{"formula": "thermal (plasma-free) ALD of Ru on Ru(0001), RuH2(PF3)4 + N2O chemistry", "case": "doses: 10 Pa for 2 s then 100 Pa for 10 s, with 5 s purges", "xc": "a mean-field microkinetic model on rev-vdW-DF2 (worse than guessing on published processes)", "remark": "this model missed its lab check; unlimited, CVD-like growth from an endless supply of gas", "net per-cycle Ru growth at 100 °C [atoms/nm²]": 0.31}